Computed values

Formula; Symmetry; Case; Method; Remark; Energy of formation [eV/atom]
Ca₃Mg₅C₁₆; No. 69; -; DFT-LDA; doubtful: it includes the strain energy of another functional's geometry; 0.41
Mg₃CoF₈; No. 12; -; DFT-LDA; doubtful: it includes the strain energy of another functional's geometry; -3.24
PdAuCu₂Sn₂; No. 74; -; GGA-PBEsol; -; -0.19
Hf₄Fe₄Ir₂Rh₂AlIn₃; No. 42; -; N12; -; -0.58
Sc₃RuGa₂Al₂Zn; No. 38; -; vdW-DF; -; -0.60
Sc5SiTe4; I4/m; -; DFT-LDA; doubtful: it includes the strain energy of another functional's geometry; -1.18
Ir₃Ni; No. 123; -; r2SCAN-L; doubtful: it includes the strain energy of another functional's geometry; 0.02
SrLaNSe; Pca21; -; r2SCAN meta-GGA; -; -1.86
ZrFeOs₂B₂; No. 65; -; MS-B86bl; -; -0.38
SnPb4Si; Cm; -; r2SCAN meta-GGA; -; 0.23
Co₄Se₃S₅; No. 146; -; SCAN; doubtful: it includes the strain energy of another functional's geometry; -0.34
Ni₅SnAs₂; No. 71; -; PET-OMat-S (machine-learned potential); -; -0.24
BeZn3Se3S; R3m; -; r2SCAN meta-GGA; -; -0.89
Au₃Ag; No. 194; -; SevenNet-l3i5 (machine-learned potential); -; -0.03
Cd₃Hg₂S₅; No. 44; -; PET-MAD-S 1.6 (machine-learned potential); -; -0.59
HfZr₃CN₃; No. 99; -; HSE06 hybrid DFT; doubtful: it includes the strain energy of another functional's geometry; -1.66
KAgLa2Cd2F12; P-6; -; r2SCAN meta-GGA; -; -3.29
FeTaNbS6; P1; -; PET-OMat-S+D3(BJ) (machine-learned potential); -; -0.97
Ta₂Mn₃Si; No. 194; -; HSE06 hybrid DFT; doubtful: it includes the strain energy of another functional's geometry; 0.15
Mg2La8Ag4ZnCu; P2/m; -; GGA-PBEsol; -; -0.17
W₄C₃; No. 166; -; HSE06 hybrid DFT; doubtful: it includes the strain energy of another functional's geometry; 0.22
Sn₁₁Si; No. 5; -; HSE06 hybrid DFT; -; 0.13
PtAlO₄; No. 47; -; TPSS; -; -1.41
Mg₅NiZn₄; No. 123; -; GGA-PBEsol; -; -0.08
Ba2PbZr3O9; C2; -; HSE06 hybrid DFT; -; -3.18
Hf₄PtS₁₀; No. 12; -; HSE06+D3(BJ); doubtful: it includes the strain energy of another functional's geometry; -1.56
OsAl₂B₂; No. 127; -; GGA-PBEsol; -; -0.25
cobalt diselenide (CoSe₂); No. 164; ultrathin sheet, layer number N = 1; r2SCAN+rVV10; -; -0.19
Rb₂Pd₃S₄; No. 70; -; r2SCAN meta-GGA; -; -0.88
Cu₅GaAl₂; No. 139; -; HSE06 hybrid DFT; doubtful: it includes the strain energy of another functional's geometry; -0.18
RuPt2Al4; R-3m; -; PET-MAD-S 1.6 (machine-learned potential); -; -1.01
Ca₃Ag₂Al₇; No. 166; -; GGA-PBEsol; -; -0.33